rubidium thallium aluminum antimonide Rb2TlAlSb2 in Ibam, Mössbauer signal from 121Sb nuclei; r2SCAN+rVV10; Sb isomer shift relative to InSb: 0.27 mm/s; Sb Mössbauer quadrupole coupling constant e²qQ: -3.58 mm/s; principal component of the electric field gradient at the antimony site: 8.17 ×10²¹ V/m²; (Vxx − Vyy)/Vzz at the Sb site: 0.42
Tl2Ga2Sb2O7 in P-3m1, 121Sb Mössbauer spectrum; DFT (r2SCAN); Sb isomer shift relative to InSb: -1.18 mm/s; Sb Mössbauer quadrupole coupling constant e²qQ: 14.83 mm/s; principal component of the electric field gradient at the antimony site: -33.8 ×10²¹ V/m²; (Vxx − Vyy)/Vzz at the Sb site: 0.00
barium zinc antimonide BaZn3Sb3 in R-3, Mössbauer signal from 121Sb nuclei; r2SCAN+rVV10; Sb isomer shift relative to InSb: 0.29 mm/s; Sb Mössbauer quadrupole coupling constant e²qQ: 5.41 mm/s; principal component of the electric field gradient at the antimony site: -12.3 ×10²¹ V/m²; (Vxx − Vyy)/Vzz at the Sb site: 0.70
zirconium lead antimonide Zr5Pb3Sb in P6_3/mcm, Mössbauer signal from 121Sb nuclei; DFT (r2SCAN); Sb isomer shift relative to InSb: 1.04 mm/s; Sb Mössbauer quadrupole coupling constant e²qQ: -10.50 mm/s; principal component of the electric field gradient at the antimony site: 24.0 ×10²¹ V/m²; (Vxx − Vyy)/Vzz at the Sb site: 0.00
CuSr3Sb2O9 in C2/m, Mössbauer signal from 121Sb nuclei; DFT (r2SCAN); Sb isomer shift relative to InSb: 8.01 mm/s; Sb Mössbauer quadrupole coupling constant e²qQ: -2.35 mm/s; principal component of the electric field gradient at the antimony site: 5.35 ×10²¹ V/m²; (Vxx − Vyy)/Vzz at the Sb site: 0.69
AgCdSb in F-43m, 121Sb Mössbauer spectrum; r2SCAN+rVV10; Sb isomer shift relative to InSb: -0.93 mm/s; Sb Mössbauer quadrupole coupling constant e²qQ: 0.00 mm/s
Cu3SbS4 in P-43m, Mössbauer signal from 121Sb nuclei; DFT (r2SCAN); Sb isomer shift relative to InSb: -1.69 mm/s; Sb Mössbauer quadrupole coupling constant e²qQ: 0.00 mm/s
CuGeSbO5 in C2/c, Mössbauer signal from 121Sb nuclei; DFT (r2SCAN); Sb isomer shift relative to InSb: 7.47 mm/s; Sb Mössbauer quadrupole coupling constant e²qQ: -3.51 mm/s; principal component of the electric field gradient at the antimony site: 8.01 ×10²¹ V/m²; (Vxx − Vyy)/Vzz at the Sb site: 0.47
Li2BaSbH in Cmcm, 121Sb Mössbauer spectrum; DFT (r2SCAN); Sb isomer shift relative to InSb: 1.78 mm/s; Sb Mössbauer quadrupole coupling constant e²qQ: -3.22 mm/s; principal component of the electric field gradient at the antimony site: 7.34 ×10²¹ V/m²; (Vxx − Vyy)/Vzz at the Sb site: 0.04
GaSbS3 in P2_1/c, Mössbauer signal from 121Sb nuclei; r2SCAN+rVV10; Sb isomer shift relative to InSb: -5.18 mm/s; Sb Mössbauer quadrupole coupling constant e²qQ: 10.73 mm/s; principal component of the electric field gradient at the antimony site: -24.5 ×10²¹ V/m²; (Vxx − Vyy)/Vzz at the Sb site: 0.47
trirutile-type manganese antimonate, Mössbauer signal from 121Sb nuclei; DFT (r2SCAN); Sb isomer shift relative to InSb: 7.72 mm/s; Sb Mössbauer quadrupole coupling constant e²qQ: 1.63 mm/s; principal component of the electric field gradient at the antimony site: -3.72 ×10²¹ V/m²; (Vxx − Vyy)/Vzz at the Sb site: 0.24
C12H20AuF6N4Sb in P-1, Mössbauer signal from 121Sb nuclei; r2SCAN+rVV10; Sb isomer shift relative to InSb: 9.89 mm/s; Sb Mössbauer quadrupole coupling constant e²qQ: 0.69 mm/s; principal component of the electric field gradient at the antimony site: -1.56 ×10²¹ V/m²; (Vxx − Vyy)/Vzz at the Sb site: 0.18